{"formula": "monoclinic (P21/c) Hf0.5Zr0.5O2", "case": "clamped to the polar phase's (011) plane at +3% biaxial strain, in its own lowest orientation, one quasi-random Hf16Zr16O64 cell", "xc": "r2SCAN", "remark": "not checked against measurements", "total energy difference with respect to the Pca2_1 ferroelectric film [meV per formula unit]": -15.3}
{"formula": "polar orthorhombic (Pca21) ZrO2 with Gd on 12.5% of the cation sites and compensating vacancies on 3.12% of the O sites", "case": "clamped to the polar phase's (001) plane at +2% biaxial strain, in its own lowest orientation, one quasi-random Zr28Gd4O62 cell", "xc": "PBEsol", "remark": "not checked against measurements; a more distorted form of the stress-free polar phase is lower", "total energy difference with respect to the Pca2_1 ferroelectric film [meV per formula unit]": -15.7}
{"formula": "N-doped tetragonal (P42/nmc) Hf₀.₅Zr₀.₅O₂ with N on 3.12% of anion sites and charge-compensating O vacancies on 1.56% of O sites", "case": "coherent with the (001) plane of the polar phase at -2% biaxial strain, in its own most stable orientation, one SQS supercell (Hf₁₆Zr₁₆O₆₁N₂)", "xc": "r2SCAN", "remark": "the same calculation in r2SCAN+rVV10 missed its lab check; the tetragonal cell has distorted in this method", "total energy difference with respect to the Pca2_1 ferroelectric film [meV per formula unit]": 24.7}
{"formula": "ZrO₂ (polar orthorhombic Pca2₁) doped with Er on 6.25% of the cation sublattice and charge-balanced by vacancies on 1.56% of O sites", "case": "coherent with the (001) plane of the polar phase at -2% biaxial strain, in its own most stable orientation, one SQS supercell (Zr₃₀Er₂O₆₃)", "xc": "r2SCAN", "remark": "not checked against measurements", "total energy difference with respect to the Pca2_1 ferroelectric film [meV per formula unit]": -23.4}
{"formula": "monoclinic P21/c ZrO₂ with 6.25% cation-site La doping and 1.56% of O sites vacant for charge compensation", "case": "coherent with the (001) plane of the polar phase at +2% biaxial strain, in its own most stable orientation, one SQS supercell (Zr₃₀La₂O₆₃)", "xc": "r2SCAN+rVV10", "remark": "not checked against measurements", "total energy difference with respect to the Pca2_1 ferroelectric film [meV per formula unit]": -34.1}
{"formula": "tetragonal (P42/nmc) HfO2 with Gd on 6.25% of the cation sites and compensating vacancies on 1.56% of the O sites", "case": "clamped to the polar phase's (001) plane at -1% biaxial strain, in its own lowest orientation, one quasi-random Hf30Gd2O63 cell", "xc": "PBEsol", "remark": "the same calculation in r2SCAN+rVV10 missed its lab check; the tetragonal cell is distorted, and is tetragonal only on average", "total energy difference with respect to the Pca2_1 ferroelectric film [meV per formula unit]": 37.0}
{"formula": "Al-substituted Pbca Hf₀.₅Zr₀.₅O₂ (antipolar orthorhombic), Al/(all cations) = 6.25%, compensating O vacancy site fraction = 1.56%", "case": "coherent with the (001) plane of the polar phase at +1% biaxial strain, in its own most stable orientation, one SQS supercell (Hf₁₅Zr₁₅Al₂O₆₃)", "xc": "r2SCAN", "remark": "not checked against measurements", "total energy difference with respect to the Pca2_1 ferroelectric film [meV per formula unit]": 6.3}
{"formula": "Sn-doped tetragonal ZrO₂ (P42/nmc) with 6.25% of the cation sites substituted", "case": "coherent with the (001) plane of the polar phase at -2% biaxial strain, in its own most stable orientation, one SQS supercell (Zr₃₀Sn₂O₆₄)", "xc": "HSE06 on r2SCAN+rVV10 geometries", "remark": "the same calculation in r2SCAN+rVV10 missed its lab check", "total energy difference with respect to the Pca2_1 ferroelectric film [meV per formula unit]": 22.8}